{"formula": "Co3H", "sg": "P63/mmc", "case": "(0001) surface", "xc": "r²SCAN", "work function [eV]": 4.77}
{"formula": "KAgMnTe2", "sg": "P4/nmm", "case": "(103) surface", "xc": "r2SCAN+rVV10", "work function [eV]": 3.86}
{"formula": "Mn2GaC(10-10)", "sg": "P6_3/mmc, #194", "xc": "r²SCAN", "work function [eV]": 4.36}
{"formula": "V4Mn2C5(10-1)", "sg": "C2/m, #12", "xc": "r²SCAN", "work function [eV]": 4.41}
{"formula": "PaBN(010)", "sg": "Cmcm, #63", "xc": "r²SCAN", "work function [eV]": 2.17}
{"formula": "NaCrTe2(10-12)", "sg": "P6_3/mmc, #194", "xc": "r²SCAN", "work function [eV]": 4.48}
{"formula": "Ni18AlO38(0001)", "sg": "P-3, #147", "case": "NSP calculation", "xc": "r²SCAN", "work function [eV]": 8.62}
{"formula": "Ni9Sn(111)", "sg": "P4/m, #83", "xc": "r²SCAN", "work function [eV]": 4.39}
{"formula": "NbCr4C2N(01-18)", "sg": "R-3m, #166", "xc": "r²SCAN", "work function [eV]": 3.98}
{"formula": "Li4Co4RuSi(211)", "sg": "P2/m, #10", "xc": "PBEsol", "work function [eV]": 3.22}
{"formula": "Ni13Pt2(011)", "sg": "P-1, #2", "xc": "r²SCAN", "work function [eV]": 4.68}
{"formula": "NbFe2C2(11-1)", "sg": "P-3m1, #164", "xc": "r²SCAN", "work function [eV]": 3.64}
{"formula": "CeSm2Ru2(021)", "sg": "C2/c, #15", "xc": "r²SCAN", "work function [eV]": 3.06}
{"formula": "LaHg2(10-11)", "sg": "P6_3/mmc, #194", "xc": "r²SCAN", "work function [eV]": 3.04}
{"formula": "WRe3", "sg": "P42/mmc", "case": "(102) surface", "xc": "r²SCAN", "work function [eV]": 4.70}
{"formula": "Y2BeSi3(20-21)", "sg": "P6/mmm, #191", "xc": "r²SCAN", "work function [eV]": 4.09}
{"formula": "LaPtAl(11-22)", "sg": "P-6m2, #187", "xc": "r²SCAN", "work function [eV]": 3.34}
{"formula": "Ni2BeSi(100)", "sg": "P2_1, #4", "case": "NSP calculation", "xc": "r²SCAN", "work function [eV]": 4.65}
{"formula": "NbSn(110)", "sg": "P2_13, #198", "xc": "r²SCAN", "work function [eV]": 4.24}
{"formula": "AsTe3(100)", "sg": "Ia-3d, #230", "xc": "r2SCAN+rVV10", "work function [eV]": 4.92}
{"formula": "Co2Rh", "sg": "P63/mmc", "case": "(11-20) surface", "xc": "r²SCAN", "work function [eV]": 4.46}
{"formula": "Nb12MoSn3(102)", "sg": "Pmmm, #47", "xc": "r²SCAN", "work function [eV]": 3.89}
{"formula": "Nb4V12SiB9", "sg": "P4/mcc", "case": "(001) surface", "xc": "r²SCAN", "work function [eV]": 4.72}
{"formula": "CsAgSn2(100)", "sg": "Fd-3m, #227", "xc": "r²SCAN", "work function [eV]": 3.03}
{"formula": "Ru4O9(310)", "sg": "C2/c, #15", "xc": "r²SCAN", "work function [eV]": 6.48}
{"formula": "Nb3Al", "sg": "P42/n", "case": "(110) surface", "xc": "r²SCAN", "work function [eV]": 4.13}
{"formula": "MnCo(010)", "sg": "Imma, #74", "xc": "r²SCAN", "work function [eV]": 4.34}
{"formula": "D03 Fe3Ni(311)", "xc": "r²SCAN", "work function [eV]": 4.08}
{"formula": "Cu3Sn", "sg": "Pmma", "case": "(001) surface", "xc": "PBEsol", "work function [eV]": 4.38}
{"formula": "Fe13Si2(1-10)", "sg": "P-1, #2", "xc": "r²SCAN", "work function [eV]": 4.10}
{"formula": "A15 Nb3Ga", "sg": "Pm-3n", "case": "(211) surface", "xc": "r²SCAN", "work function [eV]": 3.89}
{"formula": "NiTi3N4", "sg": "P21/m", "case": "(103) surface", "xc": "r²SCAN", "work function [eV]": 4.08}